HSE06 predicts that La3Bi2ThHO3 (space group Pmm2) has a formation energy of -2.39 eV per atom. anisotropic Eliashberg theory in r2SCAN gives Ni5Cu2Be5Zn2 (space group P4/mmm) a superconducting temperature by anisotropic Eliashberg theory in r2SCAN of 0.0 K. AMSET without the carriers' screening of phonons (r2SCAN's bands fitted to HSE06's, with spin-orbit coupling) gives rutile ZnF2 (space group P42/mnm) (temperature: 900, bands: hse06, carriers: holes, doping: 19) a Seebeck coefficient with 10¹⁹ holes per cm³ at 900 K by AMSET of 718 μV/K, a peak power factor with holes at 900 K by AMSET of 4.9 μW/(cm K²), a peak power factor with holes at 900 K by AMSET along the best axis of 6.5 μW/(cm K²), a ratio of the best axis's peak power factor with holes at 900 K by AMSET to the worst axis's at that doping of 3.9 and a peak figure of merit with holes at 900 K for an assumed lattice of 0.41. r2SCAN+U with the gap of HSE06, with independent particles gives Cu3Co2AlO6 (space group C2/m) a film's extinction coefficient k at 248 nm of 1.77 and a film's refractive index n at 248 nm of 2.71. r2SCAN+rVV10 gives the (112) surface of Ge3SiS8 (space group I-4) (remark: may be polar) a surface energy of 0.65 J/m². r2SCAN gives a (10-3)-oriented surface of AgBi3O6 (space group P21/c) a surface energy of 0.63 J/m². Boltzmann equation in r2SCAN predicts that Be2SeS (space group P-42c) has a ratio of the best direction's lattice thermal conductivity to the worst's at 300 K by the Boltzmann equation in r2SCAN of 1.04, a lattice thermal conductivity in its worst direction at 300 K by the Boltzmann equation in r2SCAN of 51.44 W/(m K), a mean width of the phonons, as a share of their frequency, at 300 K by the Boltzmann equation in r2SCAN of 0.30 % and a mean lattice thermal conductivity in r2SCAN at 300 K of 52.7 W/(m K). HSE06 gives AcZnAsO (space group Cmcm) a net magnetic moment of 0.00 μB per atom. r2SCAN+DMFT at 600 K with a fixed double counting, paramagnetic, with an assumed rate for phonons predicts that HfCoSn (space group P-62m) (remark: with mostly assumed scattering) has a resistivity at 600 K by DMFT of 119 μΩ cm and a Seebeck coefficient at 600 K by DMFT of 11 μV/K. r2SCAN predicts that a (100)-oriented surface of Cs6TlMnO6 (space group P21/m) has a surface energy of 0.19 J/m². r2SCAN+rVV10 predicts that a (001)-oriented surface of Si7Se2 (space group I-4m2) has an ionization potential of 5.10 eV. r2SCAN gives ScTiCuAl4Si (space group Pmm2) a net magnetic moment of 0.00 μB per atom.